DFT results

We ran r2SCAN+rVV10 on Si(OEt)4 adsorbed on fluorinated monoclinic HfO2(001), with 7.6 bridging F per nm² (coverage 0.95 per nm², intact) (remark: one of several forms of this termination; the surface is metastable, as it has a lower form; at best metastable, as a reacted form is lower in r2SCAN+rVV10) and found that its shortest O(adsorbate)-Hf(surface) bond length is 2.16 Å, its shortest Si(adsorbate)-O(surface) bond length is 1.71 Å, its largest Si-O bond length change, adsorbed minus free molecule is 0.253 Å and its largest C-O bond length change, adsorbed minus free molecule is 0.013 Å.